{"compound": "GaAl3Pt4Ti4Li4", "space_group": "No. 107", "method": "TM", "remark": "doubtful: it includes the strain energy of another functional's geometry", "ΔH_mix relative to LiTiPtGa (P4/nmm) and LiTiPtAl (P4/nmm) [meV/atom]": 1.534}